Computed values

## 4H-silicon carbide, fluorine interstitial defect adjacent to a fluorine interstitial defect, 4H polytype, charge -1, spin 1/2, about Cs symmetry, nucleus: C with 4 Si at 1.85 to 1.89 Å, 2.7 Å from the atom with the most spin
r2SCAN on HSE06 geometries results
remark: this charge is never the stable one; in a test radical the isotropic part was over 25% off the all-electron value
isotropic HFCC for ¹³C: 10.1 MHz
dipolar part of the ¹³C hyperfine interaction, (A∥ − A<sub>iso</sub>)/2: 1.82 MHz